| compound | space group | method | mean distance from the B site to its 4 nearest neighbours [Å] |
|---|---|---|---|
| InBAsSb | Pm | r2SCAN | 2.292 |
| ScB3N4 | Cm | r2SCAN | 1.698 |